Simulation summary

Compound  Symmetry  System  Functional  Result
Mg4Pt5Cu  No. 123  (110) surface plane, 8.3 Å thin film  HSE  electron work function 4.17 eV
NiHfAs2  -  (100) film, thickness ≈ 10 Å, indices referred to the ordered cell  r²SCAN  electron work function 4.47 eV
Co4Pt5Ni4  No. 87  (101) surface plane, 10.2 Å thin film  r²SCAN  γ_surf 2.37 J/m^2
AgAs2  No. 14  (001) surface plane, 11.6 Å thin film  sX-LDA  computed energy gap 0.24 eV